DFT results

compound	symmetry	system	functional	remark	result	observed
hexagonal zinc sulfide	-	-	DFT (r2SCAN)	-	volumetric mass density 4.134 g cm⁻³; mean nearest-neighbour distance 2.333 Å; a 3.805 Å; c-axis length 6.244 Å; smallest separation between any zinc atom and another atom 2.333 Å	density = 4.09 g/cm³ (wurtzite 2H, X-ray density), a = 3.823, c = 6.261 Å (hexagonal, 299 K)
HfZrNbSe6	-	sheet, +0.75% biaxial strain in its plane	DFT-PBE	-	total energy per atom referenced to zero strain 1.077 meV atom⁻¹; average in-plane stress σ$_{2D}$ (+ tensile, − compressive) 0.594 N/m	-
ordered InP$_{0.5}$As$_{0.25}$Sb$_{0.25}$	P$\bar{4}$m2, #115	-	PBE+D3(BJ)	-	lowest optical phonon frequency at Γ (imaginary shown as negative) 50.16 1/cm	-
PtCuAl4	P4/mmm	-	DFT-PBE	without LO-TO splitting	highest phonon wavenumber at q = 0 (without LO–TO splitting) 332 1/cm	-
hexagonal cadmium sulfide	-	uniaxially strained by +3% along [11$\bar{2}$0]	AM05	-	calculated direct band gap 1.121 eV	unstrained CdS (P63mc): band gap = 2.4 eV (295 K)
ordered Pt$_2$Ge$_{0.5}$Sn$_{0.5}$	P$\bar{6}$m2, #187	-	DFT (r2SCAN)	-	volumetric mass density 16.48 g cm⁻³; mean nearest-neighbour distance 2.654 Å; a 4.470 Å; c-axis length 5.657 Å; average distance from the Sn site to its 3 nearest neighbors 2.581 Å	-
ordered KTa$_{0.5}$Nb$_{0.5}$O$_3$	C2, #5	-	HSE06@PBE	-	calculated energy gap 5.83 eV	KTa0.5Nb0.5O3 (alloy): band gap = 3.6 eV
InAl$_5$N$_6$	Cm, #8	-	HSE06@PBE	-	calculated energy gap 3.92 eV	-
AlBN$_2$	Pmm2, #25	under 1.5 GPa	DFT (r2SCAN)	-	effective mass of electrons 0.48 m_0	-
Cr$_2$OSCl$_2$	Pmm2, #25	-	r²SCAN+rVV10	-	formation enthalpy -1.47 eV atom⁻¹	-
LiNbO$_3$ (lithium niobate)	P4mm, #99	-	GW (G0W0@PBE)	-	calculated direct band gap 4.217 eV	LiNbO3 (R3c): smallest direct gap = 4.3 eV (single crystal, 298 K, direct transition)
ZnTe	F-43m	+2.25% biaxial strain in the (001) plane	PBE+D3	-	calculated direct band gap 1.074 eV	unstrained ZnTe (cubic, F-43m): band gap = 2.25 eV (300 K)